Q: What does r²SCAN give for EuZn₁₁ (I4₁/amd, no. 141)?
A: The net magnetization is 0.0 Bohr magnetons per atom.

Q: What does r²SCAN give for MnPdCu₄ (C2/m, no. 12)?
A: The net magnetization is 0.7 Bohr magnetons per atom.

Task: estimate the r²SCAN result for AlCrSe3 (Pnma).
Answer: net magnetization 0.6 Bohr magnetons per atom

Task: estimate the r2SCAN+U+rVV10 result for NaMnInCl₄ (P2₁/m, no. 11).
Answer: net magnetization 0.0 Bohr magnetons per atom